First-principles data

andalusite-type Al$_{2}$SiO$_{5}$(001)/Ni(111) interface; r2SCAN+rVV10; separation between the metal and substrate slabs: 1.70 angstrom
PtTe$_{2}$/WSe$_{2}$ vdW heterojunction; HSE06 with r2SCAN's spin-orbit shift; calculated band gap of WSe$_{2}$: 1.720 eV; calculated band gap of PtTe$_{2}$: 0.646 eV
Ti-terminated 211 MAX-type Ti$_{2}$SnC(0001)/Ag(001) interface; r2SCAN+rVV10; reversible work per unit area to separate the interface into two free surfaces: 3.36 J/m2; W$_{ad}$ (capped at 2γ_metal): 2.59 J/m2; Young contact angle θ$_{Y}$: 0 °; separation between the metal and substrate slabs: 2.32 angstrom
crystalline MoAlN$_{2}$/a-Al$_{2}$O$_{3}$ interface, interfacial oxygen 7 nm⁻²; r²SCAN (remark: a learned potential made the glass; this method failed its lab check); effective metal work function: 5.444 eV
4H SiC(11$\bar{2}$0) with an AlN(11$\bar{2}$0) (P6$_{3}$mc) overlayer; r2SCAN+rVV10; reversible work per unit area to separate the interface into two free surfaces: 4.65 J/m2; closest approach of atoms across the junction: 1.82 angstrom; interface dipole potential step: -1.70 eV
Pa-3 CoS2(100) on Fd-3m Ge(100); r2SCAN+rVV10 (remark: this method failed a lab check: work of separation); work per unit area to separate the interface into two free surfaces: 1.44 J/m2
GaN(10$\bar{1}$0) contacted by W; r2SCAN with HSE06 band edges (remark: this method failed its lab check); n-type Schottky barrier height: 0.87 eV; p-type Schottky barrier height: 2.28 eV; vs experiment: W on GaN: Schottky barrier for electrons 0.68 eV (298 K, recessed anode on AlGaN/GaN diode, metal contacts GaN channel sidewall, I-V)
BaTiO$_{3}$/K$_{0.5}$Ag$_{0.5}$NbO$_{3}$ interface, (001) orientation, at the in-plane lattice constant of SrTiO$_{3}$; a dielectric-dependent hybrid+SOC (remark: this method failed a lab check: barrier for electrons); conduction band offset ΔE$_{c}$ (positive if lower in BaTiO$_{3}$): -0.503 eV
I4/mcm Hf2Si(211) on P63/mmc MoTe2(0001); r2SCAN+rVV10; d$_{min}$ (film–substrate): 2.62 angstrom; interface dipole barrier: -0.12 eV
Li-terminated γ-LiAlO2-type LiAlO$_{2}$(101)/Os(0001) interface; r2SCAN+rVV10; separation between the metal and substrate slabs: 2.13 angstrom
Y$_{2}$SiO$_{5}$(10$\bar{1}$) (C2/c)/BaS$_{3}$(100) (P$\bar{4}$2$_{1}$m) heterostructure; r2SCAN+rVV10 with HSE06 band edges; valence band offset ΔE$_{v}$ (positive if lower in BaS$_{3}$): -2.47 eV; conduction band offset ΔE$_{c}$ (positive if lower in BaS$_{3}$): 1.64 eV
GaN(0001) contacted by Tl; r²SCAN; interfacial energy: 1.57 J/m2
Nb(100) (Im$\bar{3}$m) with a HfZrO$_{4}$(001) (P2$_{1}$) overlayer; r2SCAN+rVV10 (remark: this method missed its lab check); film material's bulk static relative permittivity normal to the interface: 19.9; bulk-crystal electronic permittivity of the film material in the film's out-of-plane direction: 4.82
PdTe(10$\bar{1}$1) (P6$_{3}$/mmc)/TeO$_{3}$(12$\bar{3}$2) (R$\bar{3}$c); r2SCAN+rVV10 with HSE06 band edges (remark: this method failed a lab check: a barrier's change between two metals on one substrate); n-type Schottky barrier height: -0.04 eV; p-type Schottky barrier height: 3.19 eV
MoO$_{2}$(100) (P4$_{2}$/mnm)/ZrO$_{2}$(110) (P2$_{1}$/c); r2SCAN+rVV10 with HSE06 band edges (remark: this method failed a lab check: a barrier's change between two metals on one substrate); n-type Schottky barrier height: 2.75 eV; p-type Schottky barrier height: 2.45 eV
largely disordered BeRh/a-ZrO$_{2}$ interface, interfacial oxygen 4.5 nm⁻²; r2SCAN with HSE06 band edges (remark: a learned potential made the glass; doubtful); p-type Schottky barrier height: 3.478 eV
Zr$_{3}$Te(110) (I$\bar{4}$)/Mg$_{2}$GeO$_{4}$(110) (Fd$\bar{3}$m); r2SCAN+rVV10 with HSE06 band edges (remark: this method failed a lab check: a barrier's change between two metals on one substrate); n-type Schottky barrier height: 0.59 eV; p-type Schottky barrier height: 4.66 eV
InGaP$_{2}$(001) contacted by NbRh$_{3}$; r2SCAN with HSE06 band edges (remark: this method failed its lab check); n-type Schottky barrier height: 0.52 eV; p-type Schottky barrier height: 1.22 eV
MoSi$_{2}$(001) (I4/mmm)/ZrSe$_{3}$(001) (P2$_{1}$/m); r2SCAN+rVV10 with HSE06 band edges (remark: this method failed a lab check: a barrier's change between two metals on one substrate); n-type Schottky barrier height: 0.14 eV; p-type Schottky barrier height: 0.81 eV
FePt(100) (P4/mmm)/Sr$_{3}$BiN(110) (Pm$\bar{3}$m); r2SCAN+rVV10 with HSE06 band edges (remark: this method failed a lab check: a barrier's change between two metals on one substrate); n-type Schottky barrier height: 0.61 eV
I-42d MgGeAs2(110) on P-4m2 InGaP2(112) [zincblende (110)]; r2SCAN+rVV10 with dielectric-dependent hybrid r2SCAN band edges (remark: not checked against measurements); valence band offset ΔE$_{v}$ (positive if lower in InGaP$_{2}$): 0.02 eV; conduction band offset ΔE$_{c}$ (positive if lower in InGaP$_{2}$): -0.19 eV
AlGaN$_{2}$(0001) contacted by Pd$_{2}$B; r²SCAN; interfacial energy: 1.35 J/m2
4H-SiC channel with an a-Be$_{0.8}$La$_{0.2}$O$_{0.67}$N$_{0.29}$ dielectric; r2SCAN with hybrid band edges (remark: a learned potential made the glass); valence band offset (barrier for holes): 1.179 eV
Ta$_{2}$GaC(0001) (P6$_{3}$/mmc)/ZrO$_{2}$(111) (Fm$\bar{3}$m); r2SCAN+rVV10 with HSE06 band edges (remark: this method failed a lab check: a barrier's change between two metals on one substrate); n-type Schottky barrier height: 0.99 eV; p-type Schottky barrier height: 4.01 eV